{"compound": "Sc2BiAlO6", "space_group": "R3, no. 146", "method": "LAK", "remark": "doubtful: it includes the strain energy of another functional's geometry", "formation energy [eV/atom]": -2.99}
{"compound": "Ti3VC4", "space_group": "Pm-3m, no. 221", "method": "GGA-PBEsol", "formation energy [eV/atom]": -0.80}
{"compound": "Na5InGe2", "space_group": "P21/m, no. 11", "method": "MACE-MPA-0 (machine-learned potential)", "formation energy [eV/atom]": -0.09}
{"compound": "YCoTeSe", "space_group": "P3m1, no. 156", "method": "DFT-LDA", "formation energy [eV/atom]": -0.90}
{"compound": "K2TaNbO6", "space_group": "Amm2, no. 38", "method": "LAK", "formation energy [eV/atom]": -2.97}
{"compound": "Ag5FI4", "space_group": "I4/mmm, no. 139", "method": "PBE+D3(BJ)", "remark": "doubtful: it includes the strain energy of another functional's geometry", "formation energy [eV/atom]": -0.40}
{"compound": "As6SSe4Te4", "system": "2D form", "method": "LAK", "remark": "doubtful: it includes the strain energy of another functional's geometry", "formation energy [eV/atom]": 0.06}
{"compound": "Ag2CaSiO4", "space_group": "I-42m, no. 121", "method": "r²SCAN", "formation energy [eV/atom]": -1.99}
{"compound": "ScGa3Al2N6", "space_group": "P3m1, no. 156", "method": "r²SCAN", "remark": "doubtful: it includes the strain energy of another functional's geometry", "formation energy [eV/atom]": -1.13}
{"compound": "B2 RhMn", "method": "GGA-PBEsol", "formation energy [eV/atom]": -0.08}
{"compound": "WMoRuB2", "space_group": "Cmmm, no. 65", "method": "GGA-PBEsol", "formation energy [eV/atom]": -0.32}
{"compound": "SnSi2O6", "space_group": "C222, no. 21", "method": "GGA-PBE", "remark": "doubtful: it includes the strain energy of another functional's geometry", "formation energy [eV/atom]": -2.26}
{"compound": "aluminium telluride", "space_group": "Cc, no. 9", "method": "GGA-PBEsol", "formation energy [eV/atom]": -0.37, "experiment": "Al2Te3 (phase not stated): formation enthalpy -78 kcal/mol (298 K, combustion microbomb calorimetry)"}
{"compound": "CuRh2P2I2", "space_group": "F-43m, no. 216", "method": "MACE-MPA-0 (machine-learned potential)", "formation energy [eV/atom]": -0.26}
{"compound": "LaPtAl3", "space_group": "I4mm, no. 107", "method": "rev-vdW-DF2", "formation energy [eV/atom]": -0.87}
{"compound": "SnMoSe4", "space_group": "P2/m, no. 10", "method": "DFT-LDA", "remark": "doubtful: it includes the strain energy of another functional's geometry", "formation energy [eV/atom]": -0.32}
{"compound": "SnZnTe2", "space_group": "P-6m2, no. 187", "method": "MACE-MPA-0 (machine-learned potential)", "remark": "doubtful: it includes the strain energy of another functional's geometry", "formation energy [eV/atom]": -0.19}
{"compound": "Fe5NiO8", "space_group": "F-43m", "method": "GGA-PBE", "formation energy [eV/atom]": -1.16}
{"compound": "CuSb2VO6", "space_group": "P21/c, no. 14", "method": "PBE+U", "formation energy [eV/atom]": -1.72}
{"compound": "Sr4MoFe3O12", "space_group": "P4/mmm, no. 123", "method": "MS2", "remark": "doubtful: it includes the strain energy of another functional's geometry", "formation energy [eV/atom]": -2.34}
{"compound": "PbSb2S2Te2", "space_group": "R-3m, no. 166", "method": "DFT-LDA", "formation energy [eV/atom]": -0.37}
{"compound": "Sc2O2Te", "space_group": "I4/mmm", "method": "vdW-DF-cx", "remark": "doubtful: it includes the strain energy of another functional's geometry", "formation energy [eV/atom]": -2.90}
{"compound": "HfZr2N3", "space_group": "P-3m1, no. 164", "method": "optB88-vdW", "remark": "doubtful: it includes the strain energy of another functional's geometry", "formation energy [eV/atom]": -2.17}
{"compound": "In5Ga3S8", "space_group": "C2, no. 5", "method": "AM05", "formation energy [eV/atom]": -0.46}
{"compound": "CdHg4Se5", "space_group": "I-4m2, no. 119", "method": "GGA-PBE", "formation energy [eV/atom]": -0.28}
{"compound": "cubic LaAlO3", "space_group": "Pm-3m", "method": "r²SCAN", "formation energy [eV/atom]": -3.68, "experiment": "La2Al2O6 (R-3c): formation enthalpy -3588 kJ/mol (298 K)"}
{"compound": "Pt5S4", "space_group": "P21/c, no. 14", "method": "TPSS", "remark": "doubtful: it includes the strain energy of another functional's geometry", "formation energy [eV/atom]": -0.21}
{"compound": "MgCoO2", "space_group": "P3m1, no. 156", "method": "GGA-PBEsol", "formation energy [eV/atom]": -1.65}
{"compound": "Ti3CN2", "space_group": "C2/m, no. 12", "method": "r²SCAN", "remark": "doubtful: it includes the strain energy of another functional's geometry", "formation energy [eV/atom]": -1.69}
{"compound": "sodium metathioantimonite", "space_group": "R-3m, no. 166", "method": "MACE-MPA-0 (machine-learned potential)", "formation energy [eV/atom]": -0.65}
{"compound": "Ag2GaAlO4", "space_group": "Pc", "method": "GGA-PBEsol", "formation energy [eV/atom]": -1.56}
{"compound": "BaSr2Sn3O9", "space_group": "P4/mmm", "method": "GGA-PBEsol", "formation energy [eV/atom]": -2.32}